formula	system	theory	remark	result
methylated amorphous SiO₂ as a model for SiOCH, with 2.8 Si–CH₃ nm⁻² and 1.4 OH nm⁻²	reaction [C4H12NSi]* + Ru(acac)2(CO)2 → [C4H12NSi]Ru(acac)2(CO)* + CO (Ru(acac)2(CO)2 = bis(acetylacetonato)dicarbonylruthenium) at a full inhibitor layer of bis(dimethylamino)dimethylsilane (bound by SiMe2(NMe2)2 + H* → SiC4H12N* + C2H7N; 0.7 per nm²), 1.45 nm² cell, gas at 10 Pa	transition-state theory on ωB97M-V//r²SCAN+rVV10	not checked against measurements; one patch of a glass that a learned potential made; the slab may have a lower form; with estimated vibrations	log10 of the rate constant from the adsorbed state in s⁻¹ at 250 °C -6.4
a-Al₂O₃ with an OH site density of 7.2 sites/nm²	reaction O-[C3H9Si]* + MoCl5 → O-MoCl4* + [C3H9Si]Cl at a full inhibitor layer of (dimethylamino)trimethylsilane (bound by SiMe3(NMe2) + H* → SiC3H9* + C2H7N; 2.7 per nm²), 1.11 nm² cell, gas at 10 Pa	transition-state theory on HSE06-D3(BJ)//r²SCAN+rVV10	not checked against measurements; one patch of a glass that a learned potential made; the slab has a lower form; with estimated vibrations	log10 of the rate constant from the adsorbed state in s⁻¹ at 400 °C 0.2
a-Si₃N₄ with 4.3 NH₂/nm² and 4.3 NH/nm²	reaction [C6H4N3]* + MoCl5 → Cl* + [C6H4N3]MoCl4 at a full inhibitor layer of benzotriazole (bound by benzotriazole + NH2* → C6H4N3* + NH3; 3.4 per nm²), less one molecule per cell,, 1.16 nm² cell, gas at 10 Pa	transition-state theory on HSE06-D3(BJ)//r²SCAN+rVV10	not checked against measurements; its edge-sharing tetrahedra may be unusually reactive; one patch of a glass that a learned potential made; the slab has a lower form; with estimated vibrations	log10 of the rate constant from the adsorbed state in s⁻¹ at 400 °C 4.0
TiN(100) (clean surface)	reaction [C4H9S]* + Ru(chd)(CO)3 → [C4H9S]Ru(chd)(CO)2* + CO (Ru(chd)(CO)3 = tricarbonyl(1,3-cyclohexadiene)ruthenium) at a full inhibitor layer of butanethiol (bound by BuSH → C4H9S* + ½ H2; 5.6 per nm²), less one molecule per cell,, 1.78 nm² cell, gas at 10 Pa	transition-state theory on optB88-vdW//r²SCAN+rVV10	not checked against measurements; a higher saddle may lie on the way; an unconfirmed saddle; the reference layer relaxed to a lower form; with estimated vibrations	log10 of the rate constant from the adsorbed state in s⁻¹ at 250 °C -14.1
clean W(110)	reaction Zr(NMe2)4 → Zr(NMe2)3* + NMe2* (Zr(NMe2)4 = tetrakis(dimethylamido)zirconium) at a full inhibitor layer of acetylacetone (enol) (bound by Hacac → C5H7O2* + ½ H2; 2.7 per nm²), 1.48 nm² cell, gas at 10 Pa	transition-state theory on optB88-vdW//r²SCAN+rVV10	not checked against measurements; from a constrained structure, not a true saddle; the inhibitors move aside, over an unknown barrier; with estimated vibrations	log10 of the rate constant from the adsorbed state in s⁻¹ at 250 °C -13.4
amorphous HfO2 with 6.7 OH per nm²	reaction [C4H9S]* + HfCp(NMe2)3 → NMe2* + [C4H9S]Hf(C5H5)(NMe2)2 (HfCp(NMe2)3 = (cyclopentadienyl)tris(dimethylamido)hafnium) at a full inhibitor layer of butanethiol (bound by BuSH + OH* → C4H9S* + H2O; 3.3 per nm²), less one molecule per cell,, 1.19 nm² cell, gas at 10 Pa	transition-state theory on optB88-vdW//r²SCAN+rVV10	not checked against measurements; from a constrained structure, not a true saddle; one patch of a glass that a learned potential made; the constraint may raise the top; the products lie above the transition state; with estimated vibrations	log10 of the rate constant from the adsorbed state in s⁻¹ at 250 °C -2.2
clean Cu(111)	reaction MoO2Cl2 → MoO2Cl* + Cl* at a full inhibitor layer of butylphosphonic acid (bound by BuPO3H2 → PC4H10O3* + ½ H2; 5.4 per nm²), 1.48 nm² cell, gas at 10 Pa	transition-state theory on optB88-vdW//r²SCAN+rVV10	not checked against measurements; from a constrained structure, not a true saddle; includes a rearrangement of the surface; the inhibitors move aside, over an unknown barrier; the top may be a constrained point on the way into the layer; with estimated vibrations	log10 of the rate constant from the adsorbed state in s⁻¹ at 400 °C -4.3
amorphous MoO3 with 4.1 OH per nm² (a model of molybdenum's native oxide)	reaction butanal → C4H7O* + H* (by C-H scission), 1.46 nm² cell, gas at 10 Pa	transition-state theory on rev-vdW-DF2//r²SCAN+rVV10	this method missed its lab check on sticking probabilities; from a constrained structure, not a true saddle; its electronic state is in doubt; one patch of a glass that a learned potential made; with estimated vibrations	log10 of the rate constant from the adsorbed state in s⁻¹ at 250 °C -9.8
clean Mo(110)	reaction MoCl5 → MoCl5* (between the inhibitors) at a full inhibitor layer of butylamine (bound by BuNH2 → C4H10N* + ½ H2; 5.9 per nm²), less one molecule per cell,, 1.54 nm² cell, gas at 10 Pa	transition-state theory on rev-vdW-DF2//r²SCAN+rVV10	not checked against measurements; from a constrained structure, not a true saddle; the adsorbed precursor is ionized, so this holds only at about one per cell; the top may be a constrained point on the way into the layer; with estimated vibrations	log10 of the rate constant from the adsorbed state in s⁻¹ at 400 °C 6.0
clean Ru(0001)	reaction [C2H3O2]* + Ru(chd)(CO)3 → [C2H3O2]Ru(chd)(CO)2* + CO (Ru(chd)(CO)3 = tricarbonyl(1,3-cyclohexadiene)ruthenium) at a full inhibitor layer of acetic acid (bound by AcOH → C2H3O2* + ½ H2; 7.6 per nm²), less one molecule per cell,, 1.57 nm² cell, gas at 10 Pa	transition-state theory on rev-vdW-DF2//r²SCAN+rVV10	not checked against measurements; from a constrained structure, not a true saddle; with estimated vibrations	log10 of the rate constant from the adsorbed state in s⁻¹ at 250 °C -11.3